Calculated properties

Task: estimate the r²SCAN result for Na3In2GaO6 (P-31m).
Answer: unit-cell parameter a 5.406 Å, cell length c 5.657 Å, ρ 5.385 g/cc, mean nearest-neighbour distance 2.176 Å, minimum first-shell distance around In 2.188 Å and distance from indium to the furthest atom in its first coordination sphere 2.188 Å

Q: What does GGA-PBEsol give for InAlBSb3 (Pmn2_1) (remark: without LO-TO splitting)?
A: The highest optical phonon frequency at Γ is 526 cm^-1.

Q: What does PBEsol+DMFT give for Hf2IrRh (Fm-3m)?
A: The largest local d moment surviving at long times in the paramagnet is 0.091 Bohr magnetons, the maximum short-time (τ = 0) d-shell moment is 1.211 Bohr magnetons and the quasiparticle mass enhancement is 1.044.

Task: estimate the PBEsol+DMFT result for Ir2NiCuAl4 (Cmmm).
Answer: largest local d moment surviving at long times in the paramagnet 0.039 Bohr magnetons, maximum short-time (τ = 0) d-shell moment 0.927 Bohr magnetons and quasiparticle mass enhancement 1.048

Task: estimate the r²SCAN result for PbTi2SnO6 (Amm2) (biaxial ε∥ = +2.4%, (001) plane).
Answer: static dielectric constant κ 49.5

Task: estimate the rVV10 result for TiPtS3Te (P3m1) (remark: without LO-TO splitting).
Answer: highest optical phonon frequency at Γ 311 cm^-1

Q: What does PBEsol+DMFT give for SnGeTiO6 (P312)?
A: The computed electronic band gap is 4.22 eV.

Q: What does MACE-MPA-0 (machine-learned potential) give for Au4SbPBi2 (I-4)?
A: The atomic volume is 25.8 Å3/atom.

Task: estimate the PBEsol+D3 result for Rb2CdGeSe4 (I-42m).
Answer: orientationally averaged effective hole mass (harmonic average) 0.624 m0

Task: estimate the GGA-PBEsol result for RbTaSICl3 (P1).
Answer: average high-frequency dielectric constant 4.131 and static refractive index n(0) averaged over directions 2.033

Q: What does GGA-PBEsol give for Cu3NiAl8 (Pm-3m) (remark: doubtful)?
A: The density of states N(E) averaged over approximately EF ± 0.4 eV is 0.286 states/eV per atom.

Task: estimate the vdW-DF-cx result for Ta3Ru (Pm-3n).
Answer: atomic volume 16.7 Å3/atom

Task: estimate the GGA-PBEsol result for YCuNiB2C (I-4m2).
Answer: basal-plane ρλ 9.303 10⁻¹⁶ Ω m², out-of-plane (c-axis) ρλ product 13.88 10⁻¹⁶ Ω m², isotropic Poisson ratio (VRH) 0.310, vL (polycrystal) 6.792 km s⁻¹, vt (polycrystal) 3.562 km s⁻¹ and Debye temperature derived from elastic moduli 535.3 K

Q: What does r²SCAN give for LiBaGaSb2 (I-4m2) (with the lattice vectors of LiBaInSb2)?
A: The computed electronic band gap is 0.00 eV.

Q: What does optB86b-vdW give for InAu2Sb (R-3m)?
A: The formation energy from the elements is -0.08 eV atom⁻¹.

Q: What does GGA-PBEsol give for CsHS (P2_1/m)?
A: The average high-frequency dielectric constant is 2.985 and the static refractive index n(0) averaged over directions is 1.728.

Task: estimate the r²SCAN result for In2Te5 (I4/m) (remark: without LO-TO splitting).
Answer: highest optical phonon frequency at Γ 191 cm^-1

Q: What does evGW@r2SCAN give for YHBrI (P6_3mc) (under an applied pressure of 1 GPa)?
A: The computed lowest direct bandgap is 5.498 eV.

Q: What does GGA-PBEsol give for Ba2ZnO3 (Cmc2_1)?
A: The wavenumber of the lowest-lying optical phonon at the Brillouin zone centre (negative if imaginary) is 63.30 cm^-1, the average high-frequency dielectric constant is 4.379, the Tr(κL)/3 at 300 K is 1.775 W m-1 K-1, the orientation-averaged phonon thermal conductivity at 300 K for isotopically pure material is 1.777 W m-1 K-1 and the static refractive index n(0) averaged over directions is 2.093.

Q: What does r²SCAN give for CaRuO4 (I41/a) (-1% biaxial strain in the (001) plane)?
A: The largest local spin magnetic moment μ_spin is 0.906 Bohr magnetons, the elastic strain energy is 1.492 meV per atom and the mean in-plane stress σ∥ (positive = tensile) is -1.881 GPa.

Task: estimate the HSE result for VPt2Ni2 (C2/m) (remark: without LO-TO splitting).
Answer: highest optical phonon frequency at Γ 241 cm^-1

Q: What does GGA-PBEsol give for InScAl3Sb5 (Imm2)?
A: The computed lowest direct bandgap is 0.739 eV.

Q: What does HSE give for RbVCl6 (C2/m)?
A: The computed electronic band gap is 2.07 eV.

Q: What does HSE06+D3(BJ) give for BiTeI (C2/m)?
A: The atomic volume is 34.4 Å3/atom.

Q: What does GGA-PBEsol give for V2NiPd5 (I4/mmm)?
A: The atomic volume is 13.7 Å3/atom.

Task: estimate the PET-OMAD-S (machine-learned potential) result for Mg4ZnCdS6 (C2/m) (under an applied pressure of 15 GPa).
Answer: atomic volume 15.2 Å3/atom

Task: estimate the GGA-PBEsol result for B2PSb (R3m) (uniaxial strain ∥ [0001]: +1%) (remark: without LO-TO splitting).
Answer: highest optical phonon frequency at Γ 766 cm^-1

Task: estimate the rVV10 result for Hf2ZrS2Se4 (C2/m) (biaxial ε∥ = -3%, (001) plane).
Answer: wavenumber of the lowest-lying optical phonon at the Brillouin zone centre (negative if imaginary) -34.02 cm^-1

Task: estimate the r²SCAN result for NiAgIn4 (P4/mmm).
Answer: wavenumber of the lowest-lying optical phonon at the Brillouin zone centre (negative if imaginary) 71.35 cm^-1

Q: What does r²SCAN give for NiAs-type BaO (P63/mmc) (started as P63/mmc)?
A: The computed lowest direct bandgap is 2.925 eV.
Experiment gives BaO (NaCl type, Fm-3m) a smallest direct gap of 3.98 eV (single crystal, 2 K, direct gap at X point).

Q: What does N12 give for MgZrZn (P4/nmm)?
A: The C33 is 100.5 GPa, the C44 is 69.95 GPa, the isotropic Poisson ratio (VRH) is 0.248, the vL (polycrystal) is 5.080 km s⁻¹, the vt (polycrystal) is 2.939 km s⁻¹ and the Debye temperature derived from elastic moduli is 363.1 K.

Q: What does WC give for V2Co (I4/mcm)?
A: The computed electronic band gap is 0.00 eV.